First-principles data

Compound, Space group, System, Method, Remark, Result
K2RuBr6, Fm-3m, "Se substituting for Br, 1 in 24", GGA-PBEsol, -, density of states within about 0.4 eV of the Fermi energy 0.468 states/eV per atom; near-E_F spin polarization -49.19 %; total magnetization of the cell 5 Bohr magnetons; largest local magnetic moment (spin contribution) 1.252 Bohr magnetons
BaPd5Au7, Imm2, -, r²SCAN+SOC, -, density of states within about 0.4 eV of the Fermi energy 0.473 states/eV per atom
PuRuB4, Cmmm, -, GGA-PBEsol, not the ground state, density of states within about 0.4 eV of the Fermi energy 0.875 states/eV per atom; near-E_F spin polarization 69.23 %; largest local magnetic moment (spin contribution) 4.113 Bohr magnetons
Hf5ScRu4Ni2, I4/mmm, -, r2SCAN meta-GGA, -, density of states within about 0.4 eV of the Fermi energy 0.578 states/eV per atom; maximum phonon frequency at Γ (simulation cell) 280.4 cm-1; enthalpy of mixing ΔH_mix from the P4/mmm end members Sc3Ru2Ni and Hf3Ru2Ni -14.90 meV atom⁻¹
La4Pt2AuPb, Pmm2, -, r²SCAN+rVV10+SOC, -, density of states within about 0.4 eV of the Fermi energy 0.705 states/eV per atom
Ni5Pt3Si4, I-42m, -, r²SCAN+rVV10, -, density of states within about 0.4 eV of the Fermi energy 0.416 states/eV per atom; enthalpy of mixing ΔH_mix from the I4/mmm end members Pt2Si and Ni2Si -26.13 meV atom⁻¹
alpha-Ti3C2Si, -, "Lu at the Ti position (LuTi) (6-fold site), substituted fraction x = 1/24", HISS, -, density of states within about 0.4 eV of the Fermi energy 0.245 states/eV per atom
rocksalt LaTe, Fm-3m, -, r²SCAN+SOC, -, density of states within about 0.4 eV of the Fermi energy 0.653 states/eV per atom